DFT results

* tetragonal RhPdZnAl [P4mm, No. 99]: r2SCAN meta-GGA ΔH_f -0.8 eV/atom
* trigonal Ca3S2Te [P-3m1, No. 164]: PET-OMAD-S+D3(BJ) (machine-learned potential) lowest optical phonon frequency at Γ (imaginary shown as negative) 103.4 cm-1
* rock-salt CsBr [Fm-3m, No. 225]: DFT (PBEsol) volume 47 Å3/atom
* cubic ZrSnNi4 [F-43m, No. 216], at 2.5 GPa: r2SCAN meta-GGA volume 13 Å3/atom
* InAl3P2Sb2 [Cm]: DFT (PBEsol) (remark: without LO-TO splitting) maximum zone-center phonon frequency (no LO-TO splitting) 425 cm-1
* Pb5Se4Te [I4/mmm]: DFT (PBEsol) G_VRH 29.05 GPa, E_Hill 73.27 GPa, C11 88.81 GPa, C12 54.99 GPa, C13 9.62 GPa, C33 133.9 GPa
* NiPtCu8 [P4/m]: BEEF-vdW electronic density of states near the Fermi level (within about 0.4 eV) 0.472 states/eV per atom, ΔH_mix relative to PtCu4 (I4/m) and NiCu4 (I4/m) 3.466 meV/atom
* tetragonal CdGa2SnAs4 [I-42m, No. 121]: PET-MAD-S 1.6 (machine-learned potential) lowest optical phonon frequency at Γ (imaginary shown as negative) 61.09 cm-1, lattice thermal conductivity at 300 K, averaged over x, y and z 11.75 W m⁻¹ K⁻¹, κ_ph(300 K) perpendicular to the c axis 12.13 W m⁻¹ K⁻¹, lattice contribution to the c-axis thermal conductivity at 300 K 10.99 W m⁻¹ K⁻¹, average κ_L at 300 K (isotopically pure) 11.97 W m⁻¹ K⁻¹
* Pd4S [P-421c], +3.6% uniaxial strain along [100], other dimensions held: mBEEF electronic density of states near the Fermi level (within about 0.2 eV) 0.543 states/eV per atom
* orthorhombic MgYZn4 [Immm, No. 71]: DFT (PBEsol) lowest optical phonon frequency at Γ (imaginary shown as negative) -71.45 cm-1
* monoclinic Pb5Si3 [Cm, No. 8]: MS0 (remark: doubtful: it includes the strain energy of another functional's geometry) ΔH_f 0.5 eV/atom
* monoclinic Ca3MgPSbI2 [Pm, No. 6], using the Ca3MgPAsI2 cell parameters: DFT (PBEsol) theoretical band gap 0.4 eV
* cubic BaSrSi [F-43m, No. 216]: PET-OMAD-S (machine-learned potential) G_VRH 8.82 GPa, E_Hill 23.37 GPa, C11 50.66 GPa, C12 7.96 GPa, C44 4.41 GPa, ν (Hill average) 0.325
* rhombohedral Ba2LaNbO6 [R-3, No. 148], using the Ba2LaBiO6 cell parameters: r2SCAN meta-GGA lowest optical phonon frequency at Γ (imaginary shown as negative) 34.76 cm-1, average electronic part of the relative permittivity 4.456, static refractive index n(0) averaged over directions 2.111, birefringence (n_e − n_o) -0.017
* L12 TiNi3 [Pm-3m]: r2SCAN meta-GGA calculated density 8.161 g cm⁻³, mean nearest-neighbor separation 2.526 Å, a-axis lattice constant 3.572 Å, mean bond length between the Ni site and its 12 nearest neighbours 2.526 Å
* orthorhombic GaAlAsSb [Pmm2, No. 25]: PET-OMAD-S (machine-learned potential) bulk modulus 56 GPa